1. CdI (11-1) (space group P2_1/m): r2SCAN+D4 surface energy 0.17 J/m^2
2. CsCu3Au6 (0001) (space group P-31m): DFT (PBE) surface energy 0.24 J/m^2
3. Ta2In2C (0001) (space group R-3m): DFT (r2SCAN) surface energy 0.84 J/m^2
4. AuMo6S8 (space group R-3), (11-20) surface: DFT (r2SCAN) surface energy 0.57 J/m^2
5. Yb2Pd2Cd (110) (space group P4/mbm): r2SCAN+rVV10 surface energy 1.35 J/m^2
6. LaNiBi (001) (space group P4/nmm), treated as non-magnetic: r2SCAN+rVV10 surface energy 0.56 J/m^2
7. BaPd2As2 (space group P4/mmm), (113) surface: DFT (r2SCAN) surface energy 0.71 J/m^2
8. MgPtAu (space group Pnma), (001) surface: DFT (r2SCAN) surface energy 1.34 J/m^2